Computed values

We ran r2SCAN meta-GGA on Pr4B4O11F2 (space group C2/c, no. 15) and found that its electrons per atom (filled shells, Pr 5d) is 1.1, its band centre from the valence band top (filled shells, Pr 5d) is -2.92 eV, its electrons per atom (filled shells, B 2p) is 1.0, its band centre from the valence band top (filled shells, B 2p) is -4.68 eV, its electrons per atom (filled shells, O 2p) is 4.9 and its band centre from the valence band top (filled shells, O 2p) is -2.50 eV.